Simulation summary

r2SCAN+U predicts that Cu2Mn(PO4)2 in P1, triclinic has an electron occupation of the 3d subshell per copper atom of 9.2, a centroid of the occupied Cu 3d PDOS (E_VBM = 0) of -4.15 eV, an electron occupation of the 3d subshell per manganese atom of 5.1, a centroid of the occupied Mn 3d PDOS (E_VBM = 0) of -2.18 eV, an electron occupation of the 3p subshell per phosphorus atom of 1.0 and a centroid of the occupied P 3p PDOS (E_VBM = 0) of -6.32 eV.

r2SCAN predicts that HfCu2Zn3 in P6/mmm, hexagonal has an electron occupation of the 5d subshell per hafnium atom of 3.5, a mean energy of the filled hafnium 5d states measured from the Fermi level of -2.24 eV, an electron occupation of the 3d subshell per copper atom of 9.7, a mean energy of the filled copper 3d states measured from the Fermi level of -3.69 eV, an electron occupation of the 3d subshell per zinc atom of 10 and a mean energy of the filled zinc 3d states measured from the Fermi level of -7.71 eV.

r2SCAN gives La3NiSi2 in Pnma, orthorhombic an electron occupation of the 5d subshell per lanthanum atom of 2.1, a mean energy of the filled lanthanum 5d states measured from the Fermi level of -1.98 eV, an electron occupation of the 4f subshell per lanthanum atom of 0.2, a mean energy of the filled lanthanum 4f states measured from the Fermi level of -1.38 eV, an electron occupation of the 3d subshell per nickel atom of 8.8 and a mean energy of the filled nickel 3d states measured from the Fermi level of -1.96 eV.

r2SCAN predicts that PrCoGe in P4/nmm, tetragonal has an electron occupation of the 4p subshell per germanium atom of 3.1 and a mean energy of the filled germanium 4p states measured from the Fermi level of -2.70 eV.

r2SCAN gives Pd8Se in I4/mmm, tetragonal an electron occupation of the 4d subshell per palladium atom of 9.3, a mean energy of the filled palladium 4d states measured from the Fermi level of -2.51 eV, an electron occupation of the 4p subshell per selenium atom of 4.0 and a mean energy of the filled selenium 4p states measured from the Fermi level of -5.41 eV.

r2SCAN predicts that Co2NiGe in P4/mmm has an electron occupation of the 4p subshell per germanium atom of 3.1 and a mean energy of the filled germanium 4p states measured from the Fermi level of -4.87 eV.

r2SCAN predicts that ScZrCS in P-6m2, hexagonal has an electron occupation of the 3d subshell per scandium atom of 1.8, a mean energy of the filled scandium 3d states measured from the Fermi level of -3.03 eV, an electron occupation of the 4d subshell per zirconium atom of 2.9, an electron occupation of the 2p subshell per carbon atom of 3.4, a mean energy of the filled carbon 2p states measured from the Fermi level of -2.82 eV and an electron occupation of the 3p subshell per sulfur atom of 4.7.

r2SCAN gives Ba2RhAuGa in P4/nmm, tetragonal an electron occupation of the 5p subshell per barium atom of 6.0, a mean energy of the filled barium 5p states measured from the Fermi level of -14.14 eV, an electron occupation of the 4d subshell per rhodium atom of 8.5, a mean energy of the filled rhodium 4d states measured from the Fermi level of -2.38 eV, an electron occupation of the 5d subshell per gold atom of 9.8 and a mean energy of the filled gold 5d states measured from the Fermi level of -4.95 eV.

r2SCAN+rVV10 gives C6H8BKN4 in Cmc21, orthorhombic an electron occupation of the 2p subshell per nitrogen atom of 3.4, a centroid of the occupied N 2p PDOS (E_VBM = 0) of -3.69 eV, an electron occupation of the 1s subshell per hydrogen atom of 0.8 and a centroid of the occupied H 1s PDOS (E_VBM = 0) of -4.92 eV.

r2SCAN predicts that LaIn3 in Pm-3m, cubic has an electron occupation of the 5p subshell per indium atom of 1.8 and a mean energy of the filled indium 5p states measured from the Fermi level of -2.44 eV.

r2SCAN+rVV10 predicts that C7H17NO7S in P-1, triclinic has an electron occupation of the 2p subshell per carbon atom of 2.8, a centroid of the occupied C 2p PDOS (E_VBM = 0) of -4.99 eV, an electron occupation of the 1s subshell per hydrogen atom of 0.6, a centroid of the occupied H 1s PDOS (E_VBM = 0) of -5.50 eV, an electron occupation of the 2p subshell per oxygen atom of 4.8 and a centroid of the occupied O 2p PDOS (E_VBM = 0) of -3.08 eV.

r2SCAN predicts that Zr3Al2N in P4132 has an electron occupation of the 4d subshell per zirconium atom of 2.9, a mean energy of the filled zirconium 4d states measured from the Fermi level of -1.94 eV, an electron occupation of the 3p subshell per aluminum atom of 2.3, a mean energy of the filled aluminum 3p states measured from the Fermi level of -2.64 eV, an electron occupation of the 2p subshell per nitrogen atom of 4.1 and a mean energy of the filled nitrogen 2p states measured from the Fermi level of -4.20 eV.

r2SCAN predicts that La(OH)2F in P21/m, monoclinic has an electron occupation of the 1s subshell per hydrogen atom of 0.3, a centroid of the occupied H 1s PDOS (E_VBM = 0) of -4.75 eV, an electron occupation of the 2p subshell per fluorine atom of 5.5 and a centroid of the occupied F 2p PDOS (E_VBM = 0) of -2.77 eV.

r2SCAN gives PdCu2Zn4 in I4/mmm, tetragonal an electron occupation of the 4d subshell per palladium atom of 9.6, a mean energy of the filled palladium 4d states measured from the Fermi level of -3.73 eV, an electron occupation of the 3d subshell per copper atom of 9.8, a mean energy of the filled copper 3d states measured from the Fermi level of -3.48 eV, an electron occupation of the 3d subshell per zinc atom of 10 and a mean energy of the filled zinc 3d states measured from the Fermi level of -7.66 eV.

r2SCAN+rVV10 predicts that Rb2Pm2US6 in C2/m, monoclinic has an electron occupation of the 3p subshell per sulfur atom of 4.7 and a centroid of the occupied S 3p PDOS (E_VBM = 0) of -2.57 eV.

r2SCAN gives NiZnGa in Pmmm, orthorhombic an electron occupation of the 3d subshell per nickel atom of 9.0, a mean energy of the filled nickel 3d states measured from the Fermi level of -2.40 eV, an electron occupation of the 3d subshell per zinc atom of 10, a mean energy of the filled zinc 3d states measured from the Fermi level of -7.53 eV, an electron occupation of the 4s subshell per gallium atom of 1.2 and a mean energy of the filled gallium 4s states measured from the Fermi level of -7.22 eV.